DFT results

When the aqueous cleavage of the Si-N bond of Si(NH2)3-NH2 (a cluster model of silicon nitride) by HF (3 further explicit waters, etchant at 1 mol/L, associative path) is calculated with LC-ωPBE-D3(BJ)/SMD//B3LYP-D4 (remark: this method missed its lab check; the change with temperature is unreliable; ωB97M-V's Si-N barriers are far below those from measured etch rates), the log10(k_Eyring/s⁻¹) per bond at 80 °C with 1 mol/L etchant is 9.6.
When the aqueous cleavage of the Si-O bond of Si-OH at a corner of the cage Si4O6, whose other corners bear H (a cluster model of SiO2) by HF with H3O⁺ (3 additional explicit water molecules, 1 M preassociated etchant, associative pathway) is calculated with r2SCAN-D4/SMD//B3LYP-D4 (remark: this method missed its lab check; the change with temperature is unreliable), the log10 k (Eyring, per bond, k in s⁻¹, 80 °C, 1 M preassociated etchant) is 4.4.
When water attack facilitated by H₃PO₄(aq) on the SiN_x model cluster Si(NH₂)₂F-N(SiH₃)₂ with rupture of the Si–N bond (3 additional explicit water molecules, 1 M etchant, associative mechanism) is calculated with LC-ωPBE-D3(BJ)/SMD//B3LYP-D4 (remark: this method missed its lab check; the change with temperature is unreliable; ωB97M-V's Si-N barriers are far below those from measured etch rates), the log10(k_Eyring/s⁻¹) per bond at 80 °C with 1 mol/L etchant is 7.7 and the log10(k_Eyring/s⁻¹) per bond at 160 °C with 1 mol/L etchant is 6.8.
We ran ωB97M-V/C-PCM//B3LYP-D4 on the aqueous reaction of H₃PO₄ with Sn(OH)₃-NHSn(OH)₃ (a model cluster for the oxidised surface of tin nitride) that breaks the Sn–N bond (with 3 extra explicit water molecules and 1 M etchant, route where the new group first attaches to the metal) (remark: this method missed its lab check; the change with temperature is unreliable; rough, as its top isn't a saddle; the metal has fewer neighbors than in many solids, so may react far more easily than its film; the metal may hold too few waters; ωB97M-V's barriers on metals are below measured ones; forms with a further bridge, which can be much lower, were left out) and found that its log10(k_Eyring/s⁻¹) per bond at 80 °C with 1 mol/L etchant is 4.3 and its log10(k_Eyring/s⁻¹) per bond at 160 °C with 1 mol/L etchant is 6.0.
When the aqueous cleavage of the In-O bond of [In(OH)3-OSi(OH)3]⁻ (a cluster model of a silicate of In) by H2O2 (keeping its O-O bond) (with 3 extra explicit water molecules and 1 M etchant, route where the new group first attaches to the metal) is calculated with LC-ωPBE-D3(BJ)/SMD//B3LYP-D4 (remark: this method missed its lab check; the change with temperature is unreliable; the metal has fewer neighbors than in many solids, so may react far more easily than its film; the metal may hold too few waters; ωB97M-V's barriers on metals are below measured ones; forms with a further bridge, which can be much lower, were left out), the log10(k_Eyring/s⁻¹) per bond at 80 °C with 1 mol/L etchant is 6.0.
When aqueous-phase Si–F bond breaking induced by the OH⁻ ion in Si(SiH₃)₃–F (model cluster for halogen-etched silicon) (3 additional explicit water molecules, 1 M etchant, associative mechanism) is calculated with ωB97M-V/C-PCM//B3LYP-D4 (remark: this method missed its lab check; the change with temperature is unreliable; rough, as its top isn't a saddle), the log10(k_Eyring/s⁻¹) per bond at 80 °C with 1 mol/L etchant is 8.6.
We ran DLPNO-CCSD(T)/CBS//B3LYP-D4 plus ωB97M-V/SMD solvation on the rupture of the Si–N linkage of SiF₃–NHSiH₃ (a molecular model of silicon nitride) on reaction with the F⁻ ion in water (1 further explicit water, etchant at 1 mol/L, associative path) (remark: this method missed its lab check; the change with temperature is unreliable; another path, with a much lower barrier, may be taken instead; with so few waters the separated reactants lie too high, so the etchant seems too reactive; ωB97M-V's Si-N barriers are far below those from measured etch rates) and found that its log10(k_Eyring/s⁻¹) per bond at 80 °C with 1 mol/L etchant is 0.9.
We ran DLPNO-CCSD(T)/CBS//B3LYP-D4 plus ωB97M-V/SMD solvation on Ge-H bond oxidation by aqueous HO₂⁻ (SiGe cluster model GeH(SiH₃)(OH)-H) (microsolvated by 3 additional H2O, c(etchant) = 1 mol/L, oxidation in multiple steps) (remark: this method missed its lab check; the change with temperature is unreliable; ωB97M-V's barriers for Ge and SiGe are far above those from measured etch rates) and found that its log10(k_Eyring/s⁻¹) per bond at 80 °C with 1 mol/L etchant is -4.3.
When the aqueous cleavage of the Si-Cl bond of SiCl2(OH)-Cl by HF (3 further explicit waters, etchant at 1 mol/L, associative path) is calculated with DLPNO-CCSD(T)/CBS//B3LYP-D4 plus ωB97M-V/SMD solvation (remark: this method missed its lab check; the change with temperature is unreliable), the log10(k_Eyring/s⁻¹) per bond at 80 °C with 1 mol/L etchant is 3.4.
When aqueous-phase scission of the hafnium–oxygen bond in Hf(OH)₃-OHf(OH)₃ (a molecular model for HfO₂) by the OH⁻ ion (no further explicit waters, etchant at 1 mol/L, hydrolysis) is calculated with r2SCAN-D4/SMD//B3LYP-D4 (remark: this method missed its lab check; the change with temperature is unreliable; the metal has fewer neighbors than in many solids, so may react far more easily than its film; the metal may hold too few waters; with so few waters the separated reactants lie too high, so the etchant seems too reactive; ωB97M-V's barriers on metals are below measured ones; forms with a further bridge, which can be much lower, were left out), the log10(k_Eyring/s⁻¹) per bond at 80 °C with 1 mol/L etchant is -0.7.
We ran LC-ωPBE-D3(BJ)/SMD//B3LYP-D4 on hydrolysis of the Ti–O bond in the TiO₂ cluster model Ti(OH)₂F-OTi(OH)₃ by H2O in aqueous solution (+3 explicit H2O, pure H2O, hydrolysis) (remark: this method missed its lab check; the change with temperature is unreliable; the metal has fewer neighbors than in many solids, so may react far more easily than its film; the metal may hold too few waters; ωB97M-V's barriers on metals are below measured ones; forms with a further bridge, which can be much lower, were left out) and found that its log10 k (Eyring, per bond, k in s⁻¹, 80 °C, pure water) is 5.0 and its log10 k (Eyring, per bond, k in s⁻¹, 160 °C, pure water) is 4.6.
We ran PBE0-D3(BJ)/SMD//B3LYP-D4 on the reaction of H₂O₂ with Ge(OH)₃–OGeH₃ (model compound for GeO₂) in water that cleaves the Ge–O linkage but not the reagent's O–O bond (3 additional explicit water molecules, 1 M etchant, associative mechanism) (remark: this method missed its lab check; the change with temperature is unreliable) and found that its log10(k_Eyring/s⁻¹) per bond at 80 °C with 1 mol/L etchant is 3.2.